Simulation summary

## triclinic CdSnPAs (P1)
DFT (r2SCAN) results
computed largest spacing between adjacent energy levels near the Fermi level: 0.349 eV
computed electronic gap between occupied and empty levels: 0.349 eV

## trigonal Sc3RuCoGa4 (P3), Al_Ga (4-fold site), 1 out of 12
DFT (r2SCAN) results
unit-cell edge length a: 7.242 Å
c lattice constant: 3.237 Å
mean distance between the dopant and its 4 nearest neighbours: 2.601 Å
atomic volume change ΔΩ/Ω_0: 0.192 %

## K3Cl2I (P-3m1)
HLE16 results
m_e*: 0.53 m₀

## CdSbO2F (P21/m), sheet, 2 layers
PBEsol+D3(BJ) results
computed minimum vertical band gap: 2.152 eV

## tetragonal Sc5RuAu4 (101) (P4/mmm), 12.9 Å slab
r2SCAN+SOC results
WF: 3.64 eV

## cubic V3P (Pm-3n), As_P, 1 out of 8
r2SCAN+SOC results
electronic DOS in a window of about ±0.4 eV centered on the Fermi energy: 0.725 states/eV per atom

## tetragonal SnPtO4 (110) (I41md), 9.3 Å slab
DFT (r2SCAN) results
E_surf: 1.76 J m⁻²

## tetragonal Sc2SnS4 (P4/mmm), N_S (next to 4 Sc and 2 Sn), 25% N doping
DFT (r2SCAN) results
electronic DOS in a window of about ±0.4 eV centered on the Fermi energy: 0.112 states/eV per atom

## tetragonal Pd4Bi3 (I4/mmm)
hybrid DFT (HSE06) results
electronic DOS in a window of about ±0.2 eV centered on the Fermi energy: 0.265 states/eV per atom

## tetragonal HfTe (P4/nmm)
hybrid DFT (HSE06) results
computed band gap: 0.00 eV

## KAgSe (P4/nmm), (100) surface, 13.3 Å film
PBEsol+D3(BJ) results
electron affinity (EA): 2.80 eV

## AuCu (R-3m), Cd substituting for Au, 1 in 16
DFT-PBEsol results
ΔE_sub: -0.06 eV

## trigonal CoAg2Cu3 (10-10) (P-3m1), 4.6 Å slab
hybrid DFT (HSE06) results
computed band gap: 0.00 eV

## tetragonal ordered Zr0.5Ti1.5NbSb (I4mm)
PET-OMat-S (machine-learned potential) results
VRH shear modulus G: 49.16 GPa
Young's modulus (Voigt–Reuss–Hill average): 129.8 GPa
highest Γ-point phonon frequency of the simulation cell: 233.5 1/cm
E_mix (ref. Ti2NbSb and Zr2NbSb, both P4/mmm): 22.87 meV atom⁻¹
isotropic Poisson ratio (VRH): 0.320
v_L (polycrystal): 5.073 km/s

## hexagonal Ta4AuC2P (P-6m2)
DFT (r2SCAN) results
unit-cell edge length a: 3.238 Å
c lattice constant: 12.48 Å

## tetragonal ordered CdS0.8Te0.2 (100) (I-4m2), 6.3 Å slab
PET-MAD-S 1.6 (machine-learned potential) results
E_surf: 0.43 J m⁻²